Task: estimate the r2SCAN+rVV10 result for an unsupported 6-cation-layer HfO<sub>2</sub> (100) slab cleaved from the antipolar Pbca phase (indices for (a, b, c) = (10.0, 5.2, 5.0) Å, 2 NH<sub>3</sub>(ads) per 26 Å² on each side) (remark: not checked against measurements).
Answer: mean bond length in cation layer 1 (counted from the surface, mean of both faces) 2.146 Å, mean bond length in cation layer 2 (counted from the surface, mean of both faces) 2.131 Å and mean bond length in cation layer 3 (counted from the surface, mean of both faces) 2.133 Å

Task: estimate the r2SCAN+rVV10 result for a freestanding ZrO<sub>2</sub> membrane with (-111) faces and 5 cation layers, derived from the monoclinic P21/c polymorph (1 HF adsorbed on each surface per 44 Å² cell) (remark: not checked against measurements).
Answer: mean bond length in cation layer 1 (counted from the surface, mean of both faces) 2.139 Å, mean bond length in cation layer 2 (counted from the surface, mean of both faces) 2.145 Å and mean bond length in cation layer 3 (counted from the surface, mean of both faces) 2.143 Å

Q: What does r2SCAN+rVV10 give for a free-standing (101) film of 8 cation layers cut from polar orthorhombic (Pca21) Hf0.5Zr0.5O2 (polar axis c, Hf and Zr in alternate planes, with 1 × (OH⁻ added on the positive face and H⁺ added on the negative face) per 37 Å² cell) (remark: not checked against measurements)?
A: The mean bond length in cation layer 1 (counted from the polarization's positive face) is 2.075 Å, the mean bond length in cation layer 2 (counted from the polarization's positive face) is 2.169 Å, the mean bond length in cation layer 3 (counted from the polarization's positive face) is 2.152 Å, the mean bond length in cation layer 4 (counted from the polarization's positive face) is 2.142 Å, the mean bond length in cation layer 5 (counted from the polarization's positive face) is 2.141 Å and the mean bond length in cation layer 6 (counted from the polarization's positive face) is 2.139 Å.